Calculated properties

gaseous Si(iBu)F2 (name: difluoro(isobutyl)silicon) was studied in G0W0@ωB97X-D3(BJ)//ωB97X-D3(BJ) (remark: not checked against measurements), where its IE of occupied level 13, numbered from the top with degenerate levels merged equals 16.1 eV, its IE of occupied level 14, numbered from the top with degenerate levels merged equals 16.2 eV, its IE of occupied level 15, numbered from the top with degenerate levels merged equals 16.6 eV, its IE of occupied level 16, numbered from the top with degenerate levels merged equals 17.1 eV, its IE of occupied level 17, numbered from the top with degenerate levels merged equals 17.3 eV and its IE of occupied level 18, numbered from the top with degenerate levels merged equals 18.6 eV.
gaseous MoF2Cl3 (name: trichlorodifluoromolybdenum) was studied in G0W0@ωB97X-D3(BJ)//ωB97X-D3(BJ) (remark: not checked against measurements), where its IE of occupied level 13, numbered from the top with degenerate levels merged equals 16.5 eV, its IE of occupied level 14, numbered from the top with degenerate levels merged equals 17.2 eV, its IE of occupied level 15, numbered from the top with degenerate levels merged equals 17.6 eV, its IE of occupied level 16, numbered from the top with degenerate levels merged equals 18.3 eV, its IE of occupied level 17, numbered from the top with degenerate levels merged equals 25.1 eV and its IE of occupied level 18, numbered from the top with degenerate levels merged equals 26.0 eV.